rev-vdW-DF2 run on SiH2F adsorbate on Mo(110) (remark: this method missed its lab check) finished: formation energy E_f with respect to gaseous HF, SiH4 and H2 = -3.25 eV
HSE06 hybrid DFT run on F_i in a-InGaZnO4 (quench rate 3 K/ps), at a site where it rests at charge -1 as a fluoride ion, with F bonded to In at 2.17 Å, In at 2.23 Å, Zn at 2.47 Å, Fermi level at the conduction band minimum, against ½F2 (remark: a learned potential made the glass; not checked against measurements; one site in one model) finished: defect formation energy E^f[X^q] for q = -1 = -2.92 eV
HSE06 (relaxed in HSE06) run on F_i defect in amorphous Ga-Zn oxide, cation ratio Ga:Zn = 5:1, at a site where it rests at charge -1 as a fluoride ion, with F bonded to Ga at 1.95 Å, Ga at 2.09 Å, Fermi level at the conduction band minimum, against ½F2 (remark: a learned potential made the glass; not checked against measurements; one site in one model) finished: defect formation energy E^f[X^q] for q = -1 = -3.39 eV
RPBE//rev-vdW-DF2 run on SiCl on the Si-terminated (10-12) surface of TaSi2 (remark: the same calculation in rev-vdW-DF2 missed its lab check) finished: formation energy E_f with respect to gaseous SiH4, HCl and H2 = -1.06 eV
r2SCAN+rVV10//rev-vdW-DF2 run on HCOO adsorbed on Co(0001) (remark: the same calculation in rev-vdW-DF2 missed its lab check) finished: formation energy E_f with respect to gaseous H2O, CH4 and H2 = 1.16 eV
RPBE//rev-vdW-DF2 run on NH2CH2CH2NH/NiAl(110) with mixed Al/Ni termination (remark: the same calculation in rev-vdW-DF2 missed its lab check) finished: formation energy E_f with respect to gaseous NH3, CH4 and H2 = 2.69 eV
RPBE//rev-vdW-DF2 run on SiI2CH2CHCH2/CoSi(100) with mixed Co/Si termination (remark: the same calculation in rev-vdW-DF2 missed its lab check; a pose with a barely broken bond is lower; some starts fell apart, so it may be short-lived) finished: formation energy (gas-phase reference states: CH4, SiH4, HI, H2) = 0.65 eV
optB88-vdW//rev-vdW-DF2 run on SiIOH adsorbed on Ru/Si-terminated CsCl-type RuSi(110) (remark: the same calculation in rev-vdW-DF2 missed its lab check) finished: formation energy (gas-phase reference states: H2O, SiH4, HI, H2) = -2.72 eV